DFT results

According to r²SCAN+rVV10, the reaction MoCl5 → MoCl4* + Cl* at a full inhibitor layer of ethanol (bound by EtOH → C2H5O* + ½ H2; 6.7 per nm²) on clean TiN(100) (in-plane cell area 1.78 nm²) (remark: an unconfirmed saddle) has a Bader charge of the reacting Ti atom at the transition state of 1.96 e, a Bader charge of the reacting Mo atom at the transition state of 1.76 e and a Bader charge of the reacting Cl atom at the transition state of -0.67 e.
At the PBEsol + non-self-consistent spin-orbit coupling on rescaled r²SCAN geometries level, a freestanding 2.92-nm-thick (110)-oriented thin film of tungsten in Im-3m, #229 (13 ML thick) shows a density of states at the Fermi level of 0.517 states/(eV atom).
According to RPBE//r²SCAN+rVV10, the reaction Fe* + 2 Cl* + PMe3(g) → Fe vacancy + FeCl2(PMe3)(g) at a top Fe atom (originally bonded to 5 Cl) on FeCl2(10-14) (1.50 nm² cell) (remark: not checked against measurements; includes a rearrangement of the surface; its electronic state is in doubt; the vacancy's form may be peculiar to r2SCAN+rVV10) has an overall reaction energy per atom removed of -0.88 eV.
According to r²SCAN+rVV10, HCl/Y2O3(111) (bixbyite phase, coverage 4.6 nm⁻², clean starting surface) (1.94 nm² slab cell) (remark: a rebuilt layer, which a real surface needn't reach; from a provisional projection) has a mean Cl-Y ICOHP (added Cl bonded to 3 Y) of -2.22 eV and a mean Cl-Y bond order ICOBI (added Cl bonded to 3 Y) of 0.32.
According to DFT-r2SCAN, substitutional phosphorus on the silicon site paired with an oxygen vacancy in alpha-quartz silica in P3_221, #154 (charge +1, C1 symmetry, atom: the defect's P, with 3 O and 1 Si as neighbours) has an on-site force constant (stiffest axis, with all other atoms held) of 53.0 eV/Å², an on-site force constant (middle axis, with all other atoms held) of 52.1 eV/Å² and an on-site force constant (softest axis, with all other atoms held) of 41.2 eV/Å².
According to rev-vdW-DF2, CuCl* + Si* → Cu* + SiCl* on Cu(111) (remark: this method puts whole depositions too far uphill) has a reaction energy (each species adsorbed separately) of -0.20 eV.
According to scalar-relativistic r²SCAN, the isolated neutral Na–Ag diatomic system (lowest-energy electronic solution found, vs. two non-interacting atoms) (remark: not checked against measurements) has an interaction energy (0.2 Å apart) of 9481.2 eV, an interaction energy (0.25 Å apart) of 5823.2 eV, an interaction energy (0.3 Å apart) of 3816.2 eV, an interaction energy (0.35 Å apart) of 2648.0 eV, an interaction energy (0.4 Å apart) of 1906.1 eV and an interaction energy (0.45 Å apart) of 1381.7 eV.
According to DFT-r2SCAN, Zn and Zr co-doped wurtzite GaN (8.33% and 8.33% of cation sites, respectively) ((0001) film, 0% biaxial strain, one Ga40Zn4Zr4N48 SQS, single-domain) (remark: the same calculation in r2SCAN+rVV10 missed its lab check) has a piezoelectric constant d33,f of a clamped film (along its normal) of 3.40 pm/V.
At the LAK on r²SCAN geometries level, an In atom (bonded to 5 O; 3.50 Å from the defect) at an O vacancy holding one H (charge -1; as H on metal; the missing O was bonded to 3 In and 1 Ga; nearest metals Ga at 2.3 Å, In at 2.3 Å, In at 2.4 Å, In at 2.5 Å and Zn at 3.1 Å) in amorphous 1:2:1 indium-gallium-zinc oxide (remark: such values missed their lab check, which had only other elements; a learned potential made the glass; it may ionize in a larger cell; metals trap two of the electrons, and in HSE06 such forms are almost never as stable as charge +1; includes a lasting rearrangement of the glass; the sign means little, as η is near 1) shows a quadrupole coupling C_Q of ¹¹⁵In of 167 MHz.
According to r²SCAN+rVV10, O adsorbed on Ge(110):H, one H per top Ge atom (at an adsorbate coverage of 0.74 per square nanometre) (remark: at best metastable, as a reacted form is lower in r2SCAN+rVV10; a bond of the surface opens) has a shortest bond from adsorbate O to surface Ge of 1.78 Å.
At the DFT-r2SCAN level, an O atom (bonded to 1 In, 1 Ga and 1 Zn at 1.87 to 2.04 Å) in amorphous InGaZnO4 (cooled at 3 K/ps) (defect-free, quenched sample 2) (remark: such values missed their lab check; a learned potential made the glass) shows a quadrupole coupling C_Q of ¹⁷O of 5.73 MHz and a field-gradient asymmetry η of 0.27.
At the r²SCAN+rVV10 level, a slab model of the orthorhombic Pca21 HfO2 (001) surface (free-standing, 6 cation layers) (polar axis: c, cell area: 26 Å², H2O uptake: 4 per face per cell, face labels: as-cut polarization) (remark: not checked against measurements; the film left that phase as it relaxed, and what it became depends on the search) shows a change from the bulk in the spacing between cation layers 1 and 2 (counted from the polarization's positive face) of 10.0 %, a change from the bulk in the spacing between cation layers 2 and 3 (counted from the polarization's positive face) of -7.6 %, a change from the bulk in the spacing between cation layers 3 and 4 (counted from the polarization's positive face) of 11.5 %, a change from the bulk in the spacing between cation layers 4 and 5 (counted from the polarization's positive face) of -7.6 % and a change from the bulk in the spacing between cation layers 5 and 6 (counted from the polarization's positive face) of 9.9 %.
According to ωB97M-V/SMD//B3LYP-D4 with 12 explicit outer waters plus a DLPNO-CCSD(T) correction found without them, the aqueous equilibrium [HfCl(H2O)7]³⁺ + Cl⁻ ⇌ [HfCl2(H2O)5]²⁺ + 2 H2O (remark: the same calculation in ωB97M-V/SMD missed its lab check; the method's mean absolute error on like measurements is 2.3 log units) has a log10 of the binding constant at 25 °C of 3.5.
According to r²SCAN+rVV10, the reaction Si-Si + HCl → Si-Cl + H-Si of one molecule with one Si-Si bond in a-SiC:H with 42 at.% H (modeled as Si40C44H60) (at one 2.28 Å bond picked for a low transition state, with the attacked Si bonded to 2 C and 2 Si, and the leaving Si to 3 C and 1 Si at angles of 103°, 112° and 117° to the bond, with the molecule beside it, before it reacts) (remark: the glass is a bond-switching model) has a Bader charge of the attacked Si of 1.61 e, a Bader charge of the leaving Si of 1.80 e, a Bader charge of the molecule's Cl of -0.38 e and a Bader charge of the transferred H of 0.33 e.
At the r²SCAN+rVV10 level, Al-doped tetragonal (P42/nmc) ZrO2 with Al on 6.25% of cation sites and compensating vacancies on 1.56% of O sites (zero external stress, random alloy modelled by one Zr30Al2O63 SQS) (remark: not checked against measurements) shows a Hill bulk modulus of 181 GPa and a Hill shear modulus of 62 GPa.
At the optB88-vdW//rev-vdW-DF2 level, the reaction 1/2 [RhCl(PF3)2]2(g) + 1/3 NH3(g) → Rh(s) + 2 PF3(g) + 1/6 N2(g) + HCl(g) (remark: this method missed its lab check, putting depositions too far uphill) shows an electronic reaction energy of 1.39 eV, a reaction free energy with each gas at 1 bar (200 °C) of -0.58 eV, a reaction free energy with each gas at 1 bar (300 °C) of -0.93 eV and a reaction free energy with each gas at 1 bar (400 °C) of -1.28 eV.